trigonal BiO₃Y (space group P3m1), 1/1 SL; HSE06 hybrid DFT; theoretical density 7.941 g/cm³; average nearest-neighbor distance ⟨d_NN⟩ 2.290 Å; lattice parameter a 3.738 Å; unit-cell parameter c 5.976 Å; mean interatomic distance between yttrium and its 7 nearest neighbouring atoms 2.375 Å; mean interatomic distance between bismuth and its 7 nearest neighbouring atoms 2.484 Å